TiTaNbIr (F-43m), neutral Ta vacancy, 32-atom cell by DFT-LDA -> density of states within about 0.4 eV of the Fermi level 0.852 states/eV per atom
scandium rhodium copper boride (Sc2Rh5CuB2) (P4/mbm), nickel on the copper site, 1 in 4 by r2SCAN+rVV10 -> density of states within about 0.4 eV of the Fermi level 0.507 states/eV per atom
GaIn2P2Sb (Imm2), (010)-oriented surface, 12.5 Å film by GGA-PBEsol -> electron affinity 3.90 eV
rhombohedral LaAlO3 (R-3c), Ca substituting for La, 1 in 8 by SevenNet-0 (machine-learned potential) -> substitution energy 2.89 eV
indium vanadium selenide (InVSe2) (P-6m2), (11-20)-oriented surface, 8.2 Å film by r²SCAN -> work function 4.70 eV
MoTiSe2Te2 (P3m1), iodine on the tellurium site (next to 3 Mo), 12.5% I by SCAN -> density of states within about 0.4 eV of the Fermi level 0.499 states/eV per atom
molybdenum vanadium selenide (MoVSe4) (Pmma) by r²SCAN -> computed band gap 0.00 eV
Pt4SeS5Te2 (P1) by r2SCAN+D3(BJ) -> mean distance from S to its 3 nearest neighbours 2.436 Å
Ti-Nb compound TiNb5 (Cmmm), (100)-oriented surface, 9.2 Å film by SG4 (remark: doubtful: it includes the strain energy of another functional's geometry) -> surface energy 2.29 J/m2
Fe2Na2OSe2 (I4/mmm) by r²SCAN -> formation energy -1.04 eV/atom
strontium nitride (SrN) (C2/m) by HSE (remark: doubtful: it includes the strain energy of another functional's geometry) -> formation energy -0.42 eV/atom
strontium iron niobium oxide (Sr2FeNbO6) (P2_1/c), neutral niobium vacancy, 40-atom cell by GGA-PBEsol (remark: not the ground state; doubtful: the moment doesn't fit the electron count, so bands are partly filled on this k-mesh) -> net spin moment of the cell 14.26 μB, largest spin moment on one atom 3.103 μB
Al3PAs2 (Cmc2_1) by TASK -> hole mass (harmonic mean over directions) 0.446 m_e
LaKGeSe4 (P2_1) by r²SCAN -> computed widest gap near the Fermi level 2.115 eV, computed gap between filled and empty levels 2.115 eV
Al3Co3NbTa2Li3 (Imm2) by HSE -> shear modulus (Hill average) 113.9 GPa, Young's modulus (Hill average) 278.6 GPa, energy of mixing from LiTaCoAl and LiNbCoAl in the F-43m structure -0.285 meV/atom, Poisson's ratio (Hill average) 0.223, longitudinal speed of sound in a polycrystal 6.329 km/s, transverse speed of sound in a polycrystal 3.777 km/s
Sc-Co compound Sc5Co2 (C2/c), (001)-oriented surface, 9.5 Å film by r²SCAN -> work function 3.34 eV